Simulation summary

Ba2ScSbO6 in #225 was studied in r²SCAN+rVV10, where its volumetric mass density equals 6.49 g/cm^3, its signed distance to the hull of all other phases (positive above) equals -150 meV atom⁻¹ and its cohesive energy per atom equals 5.90 eV/atom. In experiments on Ba2ScSbO6 (tetragonal), the density is 6.54 g/cm³. Ag2SnTeS2 in #33 (no spin) was studied in r²SCAN+rVV10, where its volumetric mass density equals 5.56 g/cm^3 and its cohesive energy per atom equals 3.31 eV/atom. Within r2SCAN, ErRhP in I41md is found to have a volumetric mass density of 9.26 g/cm^3, a signed distance to the hull of all other phases (positive above) of 15 meV atom⁻¹ and a Fermi-level density of states of 0.41 per eV per atom. Within r2SCAN, Ru2BeSi in Fm-3m is found to have a volumetric mass density of 8.63 g/cm^3, a signed distance to the hull of all other phases (positive above) of -17 meV atom⁻¹, a cohesive energy per atom of 5.83 eV/atom and a Fermi-level density of states of 0.63 per eV per atom. LaBi2O4I in #123 was studied in r2SCAN, where its volumetric mass density equals 7.89 g/cm^3, its signed distance to the hull of all other phases (positive above) equals -55 meV atom⁻¹ and its cohesive energy per atom equals 4.69 eV/atom. Within r2SCAN, Pt2Cu13 in #2 is found to have a volumetric mass density of 11.17 g/cm^3, a signed distance to the hull of all other phases (positive above) of 22 meV atom⁻¹, a cohesive energy per atom of 4.20 eV/atom and a Fermi-level density of states of 0.33 per eV per atom. Bi12In3AlO28 in #5 (no spin) was studied in r2SCAN, where its volumetric mass density equals 8.76 g/cm^3 and its cohesive energy per atom equals 4.03 eV/atom. V3MoRu2 in #65 was studied in r2SCAN, where its volumetric mass density equals 9.16 g/cm^3, its signed distance to the hull of all other phases (positive above) equals 6 meV atom⁻¹, its cohesive energy per atom equals 5.68 eV/atom and its Fermi-level density of states equals 0.78 per eV per atom. HfBr in #166 was studied in r2SCAN, where its volumetric mass density equals 8.53 g/cm^3, its signed distance to the hull of all other phases (positive above) equals -96 meV atom⁻¹, its cohesive energy per atom equals 4.95 eV/atom and its Fermi-level density of states equals 0.12 per eV per atom. Cd2P2Se6 in #12 was studied in r²SCAN+rVV10, where its volumetric mass density equals 5.01 g/cm^3, its signed distance to the hull of all other phases (positive above) equals -86 meV atom⁻¹ and its cohesive energy per atom equals 3.01 eV/atom. In the lab, Cd2P2Se6 (rhombohedral, R-3) shows a density of 5.03 g/cm³ (experimental density). CaLaPd2In4 in Amm2 was studied in r2SCAN, where its volumetric mass density equals 7.58 g/cm^3, its signed distance to the hull of all other phases (positive above) equals -2 meV atom⁻¹, its cohesive energy per atom equals 3.72 eV/atom and its Fermi-level density of states equals 0.44 per eV per atom. Within r2SCAN, Sr2Ti3Nb4O18 in #14 is found to have a volumetric mass density of 4.90 g/cm^3, a signed distance to the hull of all other phases (positive above) of 37 meV atom⁻¹ and a cohesive energy per atom of 6.66 eV/atom. Hf3V2Ge3 in #193 was studied in r2SCAN, where its volumetric mass density equals 10.52 g/cm^3, its signed distance to the hull of all other phases (positive above) equals 6 meV atom⁻¹, its cohesive energy per atom equals 5.70 eV/atom and its Fermi-level density of states equals 0.38 per eV per atom. Within optB88-vdW, In3Te4 in R-3m is found to have a volumetric mass density of 6.38 g/cm^3, a signed distance to the hull of all other phases (positive above) of 12 meV atom⁻¹ and a Fermi-level density of states of 0.22 per eV per atom. Within r²SCAN+rVV10, K2Pt3SnSe6 in #166 is found to have a volumetric mass density of 6.78 g/cm^3, a signed distance to the hull of all other phases (positive above) of 26 meV atom⁻¹ and a cohesive energy per atom of 4.06 eV/atom. Pt7Al in #225 was studied in r2SCAN, where its volumetric mass density equals 19.19 g/cm^3, its signed distance to the hull of all other phases (positive above) equals 27 meV atom⁻¹, its cohesive energy per atom equals 5.75 eV/atom and its Fermi-level density of states equals 1.16 per eV per atom.